- NaCs₃Te₄ [Immm]: SCAN+rVV10 computed smallest direct gap 0.970 eV
- Pb3Mg2S5 [C2/m], on the lattice of Pb3Cd2S5: N12 hole mass (harmonic mean over directions) 0.313 m_e
- ZnBe₄S₅ [I4̄m2]: HSE06 formation energy -1.11 eV per atom
- Pb₆SiO₈ [F4̄3m]: SG4 hole mass (harmonic mean over directions) 2.337 m_e
- In₂SbAsS₆Se₂ [P1]: PBEsol computed smallest direct gap 1.477 eV
- Ru₂Mo [C2/m], ε = +3% along [100], all other strain components zero: PBEsol computed band gap 0.00 eV
- IrMn₃ [I4/mmm]: PET-OMat-S (machine-learned potential) volume 12.6 Å³ per atom
- Ru₇Ni [P6̄m2]: mTASK reflectance at 589 nm 68.57 %, refractive index at 589 nm 4.867, extinction coefficient at 589 nm 5.246, refractive index at 193 nm 0.792, extinction coefficient at 193 nm 2.727
- SrBaSTe [R3m]: PET-MAD-S 1.6+D3(BJ) (machine-learned potential) bulk modulus 41 GPa
- VMoCr₂N₄ [P3m1], P3m1 ordering, 4% unlike pairs: PET-OMat-S (machine-learned potential) formation energy -0.70 eV per atom
- Nb₂Ta₂SiP₇ [P1]: r2SCAN density 6.805 g/cm³, mean distance to the nearest neighbour 2.481 Å, lattice constant a 4.727 Å, lattice constant b 6.508 Å, lattice constant c 6.939 Å, mean distance from the Si site to its first shell of neighbours 2.314 Å
- Ge₂SeTe [Pmn2₁], biaxially strained by -1.2% in the (010) plane: GLLB-SC hole mass (harmonic mean over directions) 0.186 m_e